Q: What does DFT-r2SCAN give for tetragonal Fe₈Co₇B₂ in P4/mbm?
A: The calculated density is 7.98 g cm⁻³, the ΔE vs. competing phases is 117 meV per atom, the cohesive energy is 4.98 eV per atom and the electronic DOS g(EF) is 0.40 per eV per atom.

Task: estimate the DFT-r2SCAN result for monoclinic Li₃Zn₂Be₈B₃O₁₆ in Pc.
Answer: calculated density 3.53 g cm⁻³, ΔE vs. competing phases 40 meV per atom and cohesive energy 5.81 eV per atom